PH$_{3}$ on unpassivated, bare Ir(111), coverage 0.98 per nm², intact by RPBE (remark: at best metastable, as a reacted form is lower in r2SCAN+rVV10) => minimum P-Ir distance between adsorbate P and surface Ir 2.25 Å
PH$_{3}$/IrAl(110) with mixed Al/Ir termination by rev-vdW-DF2 => nearest surface Ir distance from adsorbate P 2.26 Å, adsorbate P–H bond length 1.42 Å